Q: What does r²SCAN+D3(BJ) give for the point defect Se(Te) (site 4 of 5) in ordered Hg0.6Zn0.4Te in Cm, monoclinic (site fraction 1/15)?
A: The substitution energy is -0.13 eV.

Task: estimate the r²SCAN result for the point defect Ti(Sc) (next to 2 As, 3 Sb and 1 Te) in Sc4Sb2AsTe in P2/m, monoclinic (site fraction 1/16).
Answer: substitution energy 1.57 eV

Q: What does r²SCAN give for the point defect In(Au) in Ca2Pd3AuSi4 in P-4m2, tetragonal (site fraction 1/4)?
A: The substitution energy is 0.84 eV.

Task: estimate the MACE-MPA-0 (machine-learned potential) result for the point defect Cd(Cu) in RbCu4Se3 in P4/mmm, tetragonal (site fraction 1/16).
Answer: substitution energy -0.50 eV

Task: estimate the PET-MAD-S 1.6 (machine-learned potential) result for the point defect In(Sn) (5-fold site) in SrRh2Sn2 in Cmme, orthorhombic (site fraction 1/12).
Answer: substitution energy 0.49 eV

Q: What does r²SCAN+D3(BJ)+SOC give for the point defect Nb(Sn) in ZrTi2SnS8 in P2/m, monoclinic (site fraction 1/4) (remark: doubtful: it includes the strain energy of another functional's geometry)?
A: The substitution energy is -2.21 eV.

Q: What does PET-OMAD-S+D3(BJ) (machine-learned potential) give for the point defect Sc(Ca) in CaTeO4 (calcium tellurate) in P2/c, monoclinic (site fraction 1/8)?
A: The substitution energy is -1.67 eV.

Q: What does LDA give for Te substituting for Ga (site 1 of 2) in hexagonal Ga2S3 in P61 (1 in 12) (remark: doubtful: it includes the strain energy of another functional's geometry)?
A: The substitution energy is 2.87 eV.

Task: estimate the r²SCAN result for Co substituting for Fe in ScFe4Ga in F-43m (1 in 16).
Answer: substitution energy -0.38 eV

Q: What does PBEsol give for Te substituting for Sb in CaZnSbH in R-3m (1 in 8)?
A: The substitution energy is 0.04 eV.

Q: What does HSE06 give for the point defect S(P) (next to 3 Al and 1 In) in InAl5P6 in C222, orthorhombic (site fraction 1/12) (remark: doubtful: it includes the strain energy of another functional's geometry)?
A: The substitution energy is 0.58 eV.

Q: What does SevenNet-l3i5 (machine-learned potential) give for the point defect Pt(Mn) in MnCo2Ge in Fm-3m, cubic (site fraction 1/8)?
A: The substitution energy is 0.92 eV.